1. C49 TiSi2 in Cmcm, Pt substituting for Si (12-fold site), 1 in 20: SevenNet-l3i5 (machine-learned potential) substitution energy E_sub -0.20 eV